O interstitial in amorphous In-Ga-Zn-O (In:Ga:Zn = 3:1:1), at a site where it rests at charge 0 as a peroxide ion, with O bonded to In at 2.16 Å, In at 2.19 Å, and O bonded to In at 2.16 Å, In at 2.19 Å, Zn at 2.48 Å, Fermi level at the conduction band minimum, against ½O2 by HSE (remark: a learned potential made the glass; not checked against measurements, and a related check on crystals missed; one site in one model) => defect formation energy E^f[X^q] for q = 0 0.95 eV, defect formation energy E^f[X^q] for q = -2 -0.33 eV